Computed values

monoclinic ZrO2, Y_Zr-N_O associate, charge +3, spin 1/2, on the O site with 3 Zr at a mean 2.09 Å, about C1 symmetry, nucleus: Zr with 7 O at 2.02 to 2.35 Å, 3.15 Å from the atom with the most spin; r2SCAN on HSE06 geometries (remark: the isotropic part is numerically unsure by about 3 MHz; the isotropic part lacks core polarization; in a test radical the isotropic part was over 25% off the all-electron value); isotropic ⁹¹Zr hyperfine coupling a -14.3 MHz
HfZrO4 in Pc, La on Zr's site next to Ta on Hf's site, polar orthorhombic phase, Hf and Zr in alternate (001) planes, charge +1, spin 1/2, about C1 symmetry, nucleus: Zr with 7 O at 2.02 to 2.27 Å, 2.12 Å from the atom with the most spin; DD-PBE0 on HSE06 geometries (remark: a lower, rearranged state exists; the isotropic part is numerically unsure by about 3 MHz; the isotropic part lacks core polarization); isotropic ⁹¹Zr hyperfine coupling a 14.8 MHz